- YNi3Cu2 (P6/mmm), -0.75% biaxial strain in the (0001) plane: HSE12s+SOC electronic DOS in a window of about ±0.2 eV centered on the Fermi energy 0.377 states/eV per atom, E_strain 1.157 meV atom⁻¹, mean in-plane stress (negative in compression) -1.697 GPa
- SrCd2Sn2 (I4/mmm), on the lattice of SrCd2Ge2: DFT-PBEsol electronic DOS in a window of about ±0.2 eV centered on the Fermi energy 0.396 states/eV per atom, intraband plasma frequency ω_p (isotropic average) 4.860 eV, basal-plane Drude plasma energy ħω_p 4.552 eV, bare c-axis plasma frequency ω_p,c 5.423 eV, direction-averaged ρλ 15.31 10⁻¹⁶ Ω m², ρλ figure of merit for basal-plane transport 19.40 10⁻¹⁶ Ω m²
- Al4AsSb3 (I-42m): DFT (LDA) volume per atom 26.8 A^3/atom
- SrSnS2 (R-3m): DSH computed direct band gap 2.079 eV
- Ir2 Zn1 Zr1 (P4/mmm, No. 123), under biaxial strain of -1.5% in the (110) plane: WC electronic DOS in a window of about ±0.2 eV centered on the Fermi energy 0.218 states/eV per atom, ⟨v_F⟩ 5.555 10⁵ m/s
- Heusler TiFe2Sn, applied [001]–[110] shear of +1.8%: DFT-r2SCAN lowest optical phonon frequency at Γ (imaginary shown as negative) 235.8 cm^-1
- Al2 As3 P1 Sr3 (C2, No. 5): DFT-PBEsol harmonic average of the effective mass of holes over crystal directions 0.295 mₑ, Hill-averaged shear modulus G_H 29.81 GPa, polycrystalline Young's modulus (Hill) 74.71 GPa, maximum zone-centre vibrational frequency of the computational cell 387.3 cm^-1, ΔH_mix relative to Sr3Al2P4 (C2/c) and Sr3Al2As4 (C2/c) -6.777 meV atom⁻¹, Voigt-Reuss-Hill Poisson ratio ν_VRH 0.253
- HgGa4P4Te (R3m): DFT-HSE06 computed direct band gap 0.376 eV